| Compound | Symmetry | Case | Functional | Result |
|---|---|---|---|---|
| Zr3PtPd2Al3 | P-62m | (10-10) surface, 11.9 Å film | DFT-HSE06 | calculated band gap 0.00 eV |
| Ta4NbN5 | Cm | V substituting for Ta (site 3 of 4), 1 in 12 | r²SCAN+SOC | near-Fermi-level density of states (DOS, window half-width ≈ 0.4 eV) 0.053 states/eV per atom |
| cubic Al1 Mn1 | Pm3̄m | nickel dopant on a manganese site (Ni_Mn), 1-in-16 replacement | DFT-HSE06 | near-Fermi-level density of states (DOS, window half-width ≈ 0.4 eV) 0.283 states/eV per atom; spin polarisation of the electronic states near the Fermi level -40.46 %; net spin magnetisation per cell 54.73 μ_B; largest local magnetic moment (spin contribution) 3.974 μ_B |
| triclinic Al1 In1 S2 | P1̄ | - | DFT-PBEsol | formation energy per atom -0.80 eV atom⁻¹ |